DFT results

Calculations on the (010) surface of InAl2Sb3 in Imm2 (20.2 Å film) with PBE yield a surface formation energy of 0.53 J m-2. Calculations on the (001) surface of FeB-type HfSi in Pnma (5.2 Å film) with PBE yield a surface formation energy of 2.30 J m-2. With MACE-MPA-0 (machine-learned potential), we obtain for a (010)-oriented Mo2W surface in No. 69 (film thickness 4.5 Å) a surface formation energy of 2.71 J m-2. With PBEsol, we obtain for a (010)-oriented Zn2CdO3 surface in No. 44 (film thickness 5.0 Å) a surface formation energy of 0.99 J m-2. Calculations on a (11-20)-oriented ordered In0.5Al0.5N surface in No. 156 (film thickness 9.9 Å) with PBE+D3 (remark: doubtful: it includes the strain energy of another functional's geometry) yield a surface formation energy of 1.63 J m-2. In experiments on SiO2 (quartz, P3121), the mean surface energy is 0.78 J/m² (powder). With Vashishta (force field), we obtain for the (0001) surface plane of quartz (silicon(IV) oxide) in No. 154 (film thickness 5.5 Å) a surface formation energy of 0.36 J m-2. Calculations on the (11-20) surface of ZrWC in P3m1 (4.7 Å film) with PBE (remark: doubtful: it includes the strain energy of another functional's geometry) yield a surface formation energy of 2.54 J m-2. Calculations on a (100)-oriented SnAl3 surface in No. 139 (film thickness 6.4 Å) with r2SCAN (remark: doubtful: it includes the strain energy of another functional's geometry) yield a surface formation energy of 0.60 J m-2. With SevenNet-l3i5 (machine-learned potential), we obtain for a (11-20)-oriented GaSrSiH surface in No. 156 (film thickness 4.2 Å) a surface formation energy of 0.74 J m-2. With PBEsol, we obtain for the (001) surface plane of NaPF6 (sodium hexafluorophosphate) in No. 225 (film thickness 11.7 Å) a surface formation energy of 0.10 J m-2. Calculations on a (100)-oriented ordered Sn0.5Si0.5O2 surface in No. 82 (film thickness 10.5 Å) with RPBE (remark: doubtful: it includes the strain energy of another functional's geometry) yield a surface formation energy of 0.85 J m-2. With PBEsol, we obtain for a (100)-oriented TaTiGe2Si2 surface in No. 5 (film thickness 8.5 Å) a surface formation energy of 1.91 J m-2. Calculations on a (010)-oriented cubic palladium diselenide surface (film thickness 9.4 Å) with PET-OMAD-S (machine-learned potential) yield a surface formation energy of 0.31 J m-2. With PBE, we obtain for a (110)-oriented zinc-blende indium monoantimonide surface in No. 216 (film thickness 9.4 Å) a surface formation energy of 0.35 J m-2. Calculations on a (010)-oriented In2Au3Sb surface in No. 12 (film thickness 5.2 Å) with PBE (remark: doubtful: it includes the strain energy of another functional's geometry) yield a surface formation energy of 0.36 J m-2. Calculations on the (100) surface of Ga3As2P in I-4m2 (4.0 Å film) with r2SCAN yield a surface formation energy of 0.61 J m-2.